DFT results

Ti$_{5}$AlPb$_{2}$ in I4/mcm; r²SCAN; average Bader volume of Ti 13.7 Å³; average Bader volume of Al 21.1 Å³; average Bader volume of Pb 30.0 Å³
KCeAgS$_{3}$ in Cmcm; r2SCAN+rVV10; atomic volume 25 A^3/atom
TlCrMoF$_{6}$ in C2/c; r2SCAN+U; atomic volume 18 A^3/atom
Hf$_{2}$V$_{3}$Ru in P6$_{3}$/mmc; r²SCAN; unscreened plasma frequency 2.68 eV; √⟨v_F²⟩ 2.75 ×10⁵ m/s; resistivity–mean free path product (ρλ) 20.2 ×10⁻¹⁶ Ω m²; ω$_{p}$,min 2.08 eV; maximum Drude plasma frequency 2.94 eV; best-axis ρλ 16.8 ×10⁻¹⁶ Ω m²
ZrTi$_{2}$Se$_{6}$ in C2/m; r2SCAN+rVV10; Zr 4d orbital occupancy per atom 2.7; Ti 3d orbital occupancy per atom 2.6; centre of gravity of the occupied Ti 3d states with respect to the Fermi energy -2.99 eV; Se 4p orbital occupancy per atom 4.5; centre of gravity of the occupied Se 4p states with respect to the Fermi energy -2.88 eV
CsMnPuCl6 in P312; r2SCAN+U; absolute value of the spin moment μ$_{S}$ at the Mn site (SOC included) 4.51 μB; absolute value of the spin moment μ$_{S}$ at the Pu site (SOC included) 4.55 μB; total spin magnetic moment with spin-orbit coupling 0.14 μB per formula unit
YGa in Cmcm; r²SCAN; g(E$_{F}$) 0.53 per eV per atom
LaPdCuSn$_{2}$ in P2$_{1}$/m; r²SCAN; imaginary part of the dielectric constant due to interband transitions at 3 eV 11; imaginary part of the dielectric constant due to interband transitions at 5 eV 8.2
Rb3PaPu3S8 in R-3m; r2SCAN+rVV10 shifted to the HSE06 gap; static refractive index n(0) 2.28; ion-clamped dielectric constant 5.19; index of refraction n for 589 nm light 2.10; zero-frequency electronic birefringence Δn(0) 0.379; optical anisotropy Δn (589 nm) 0.105; photon energy at which the direct absorption coefficient reaches 1 μm⁻¹ 1.63 eV
KNa2AcBr6 in R3; r2SCAN+rVV10; distance between the nearest sodium and bromine atoms 2.89 angstrom; distance between the nearest actinium and bromine atoms 3.04 angstrom; distance between the nearest potassium and bromine atoms 3.19 angstrom
Cs$_{2}$RbYF$_{6}$ in Fm-3m; r²SCAN; ΔE$_{f}$ -3.6 eV/atom
ZrCoRhSi$_{2}$ in I-4m2; r²SCAN; B$_{0}$ 179 GPa
CaAu$_{11}$Sn in C2/m; r²SCAN; atomic volume 20 A^3/atom
LaNiRuP$_{2}$ in I-4m2; r²SCAN; Ru 4d orbital occupancy per atom 7.4; centre of gravity of the occupied Ru 4d states with respect to the Fermi energy -3.46 eV; P 3p orbital occupancy per atom 3.5; centre of gravity of the occupied P 3p states with respect to the Fermi energy -4.55 eV
Rb$_{4}$Cd$_{3}$Br$_{10}$ in I4/mmm; r2SCAN+rVV10; hole effective mass m$_{h}$* in the (001) plane 1.7 m_e; hole effective mass along c 34 m_e
LaIr2P in P6222; r²SCAN; bare Drude plasma energy 2.25 eV; smallest eigenvalue of the unscreened plasma frequency tensor 1.76 eV; lowest-energy plasmon 14.44 eV; fraction of incident sunlight absorbed by an opaque specimen 49 %; luminous transmittance of a 10 nm thick film 16 %; energy width ΔE of the hyperbolic window 0.00 eV
CaNi2Al10 in Cmcm; r²SCAN; spectral reflectance R(λ) at 450 nm 67 %; spectral reflectance R(λ) at 550 nm 69 %; spectral reflectance R(λ) at 633 nm 70 %; spectral reflectance R(λ) at 650 nm 70 %
La3Pt4Au2 in C2/m; r²SCAN; N(E$_{F}$) with SOC 0.46 per eV per atom
RbTlPuSe$_{3}$ in P2$_{1}$/m; r2SCAN+rVV10 shifted to the HSE06 gap; RI at 589 nm (along b) 2.46; RI (λ = 589 nm, ⊥ ab plane) 2.34; refractive index along the a axis at 589 nm 2.49
La$_{2}$IrPt$_{3}$Si$_{4}$ in P-4m2; r²SCAN; N(E$_{F}$) with SOC 0.50 per eV per atom; SOC-corrected cohesive energy 5.97 eV/atom
Ba$_{2}$IrPtGe in P4/nmm; r²SCAN; 5d-projected local density of states at the Fermi level per eV per barium atom 0.39; 5d-projected local density of states at the Fermi level per eV per iridium atom 0.19; 5d-projected local density of states at the Fermi level per eV per platinum atom 0.040; 4s-projected local density of states at the Fermi level per eV per germanium atom 0.010; 4p-projected local density of states at the Fermi level per eV per germanium atom 0.16
BaErAgS$_{3}$ in C2/m; r²SCAN; elastic stiffness constant C$_{44}$ 38.1 GPa; elastic stiffness constant C$_{55}$ 23.9 GPa; elastic stiffness constant C$_{66}$ 28.5 GPa; elastic stiffness constant C$_{15}$ 2.0 GPa; elastic stiffness constant C$_{25}$ -1.5 GPa; elastic stiffness constant C$_{35}$ -2.3 GPa
CaSc$_{2}$Ru in P4/mmm; r²SCAN; CIE L* 73; CIE 1976 a* coordinate 2; yellowness (b*) 5; CIE 1976 a,b chroma 6
La$_{3}$PS$_{2}$ in P-3m1; r2SCAN+rVV10; resistivity × MFP, worst axis 18.2 ×10⁻¹⁶ Ω m²
ε-VO(PO$_{4}$) in Cc; r²SCAN; elastic stiffness constant C$_{46}$ -8.1 GPa
KRuH$_{2}$Cl$_{8}$ in P-1; r2SCAN+rVV10; absolute value of eQV_zz/h at the ruthenium nucleus 36.1 MHz; highest nuclear quadrupole resonance frequency of ruthenium 10.1 MHz; electric field gradient V$_{zz}$ at H 2.05 ×10²¹ V/m²; EFG asymmetry (H) 0.02; absolute value of eQV_zz/h at the hydrogen nucleus 0.142 MHz; highest nuclear quadrupole resonance frequency of hydrogen 0.107 MHz
NbFeRuPt in Pmmm; r²SCAN; average Bader volume of Nb 12.3 Å³; average Bader volume of Fe 11.0 Å³; average Bader volume of Ru 16.1 Å³; average Bader volume of Pt 18.9 Å³
TlF in Pbcm; r2SCAN+rVV10; hole effective mass along [010] 1.5 m_e; effective mass of holes in the a direction 2.6 m_e; hole effective mass along c 3.5 m_e
C$_{6}$H$_{20}$N$_{2}$O$_{8}$P$_{2}$ in P2$_{1}$/c; r2SCAN+rVV10; energy separation between the two highest valence bands 0.00 eV
Li$_{2}$Sr$_{4}$Al$_{2}$Ta$_{2}$ON$_{8}$ in P2$_{1}$/c; r²SCAN; energy separation between the two highest valence bands 0.09 eV
Na$_{3}$Sm$_{2}$SbTe$_{6}$ in C2/m; r2SCAN+rVV10 (remark: 4f levels left out); energy above hull (E$_{hull}$) 6 meV atom⁻¹; D$_{calc}$ 5.47 g/cm3; formation energy with SOC -1.211 eV/atom
SrAlSi$_{2}$ in P-3m1; r²SCAN; unscreened plasma frequency 2.31 eV; √⟨v_F²⟩ 5.50 ×10⁵ m/s; resistivity–mean free path product (ρλ) 54.5 ×10⁻¹⁶ Ω m²; ω$_{p}$,min 1.69 eV; maximum Drude plasma frequency 2.56 eV; best-axis ρλ 44.9 ×10⁻¹⁶ Ω m²